Simulation summary

With LDA (VWN), we obtain for hcp Ni (P6₃/mmc, no. 194) (at 4.5 GPa) a density of states within about 0.2 eV of the Fermi energy of 1.973 states/eV per atom, a mean Fermi speed of 1.992 10⁵ m/s, a spin polarization ratio near the Fermi energy of -82.25 % and a maximum spin magnetic moment on a single atom of 0.611 μB. When Ni (fcc, Fm-3m) at ambient pressure is measured, the ordered moment is 0.6 μB (for Ni, 0 K, neutron diffraction).
Calculations on cubic Co2 Mo1 (Fd3̄m, no. 227) (at the lattice parameters of TaCo₂) with PBE (remark: doubtful) yield a density of states within about 0.2 eV of the Fermi energy of 1.478 states/eV per atom, a spin polarization ratio near the Fermi energy of -19.12 % and a maximum spin magnetic moment on a single atom of 1.451 μB.
Calculations on tetragonal Sc2 Si1 Zn1 (P4/mmm, no. 123) with PW91+SOC yield a density of states within about 0.2 eV of the Fermi energy of 0.693 states/eV per atom and a mean Fermi speed of 2.847 10⁵ m/s.
Calculations on trigonal Ag2 In1 Sn1 (P3m1, no. 156) with LDA (remark: doubtful) yield a density of states within about 0.2 eV of the Fermi energy of 0.372 states/eV per atom.
With PBE+rVV10L, we obtain for rhombohedral Co3 Ge1 Pd1 Si3 (R3, no. 146) a density of states within about 0.2 eV of the Fermi energy of 0.443 states/eV per atom.
Calculations on rhombohedral Cd1 Se1 Sn1 Te1 (R3m, no. 160) (at the lattice parameters of SnGeSeTe) with PW91 yield a density of states within about 0.2 eV of the Fermi energy of 0.133 states/eV per atom.
Calculations on cubic NbN with PBE yield a density of states within about 0.2 eV of the Fermi energy of 0.499 states/eV per atom and a mean Fermi speed of 8.271 10⁵ m/s.
Calculations on trigonal Ag2 Pb3 (P3̄m1, no. 164) (at the lattice parameters of Ag₂Sn₃) with PBE yield a density of states within about 0.2 eV of the Fermi energy of 0.422 states/eV per atom.
With PBEsol, we obtain for RuFe4 (Fmmm) (+1.8% shear strain between [001] and [100]) a density of states within about 0.2 eV of the Fermi energy of 0.975 states/eV per atom, a spin polarization ratio near the Fermi energy of 14.18 %, a maximum spin magnetic moment on a single atom of 2.362 μB, an elastic strain energy of 1.656 meV/atom and a τ of 2.528 GPa.
Calculations on orthorhombic Ge1 Pt2 Si1 (Pmn2₁, no. 31) with LDA yield a density of states within about 0.2 eV of the Fermi energy of 0.236 states/eV per atom.
Calculations on trigonal Ge6 O1 (P3̄1m, no. 162) (at 20 GPa) with PBE (remark: doubtful: the k-mesh, or the interpolation on it, may be too coarse) yield a density of states within about 0.2 eV of the Fermi energy of 0.414 states/eV per atom.
Calculations on Hg2ZnN2 (I4/mmm) (on the lattice of Cd2ZnN2) with PBE yield a density of states within about 0.2 eV of the Fermi energy of 0.217 states/eV per atom.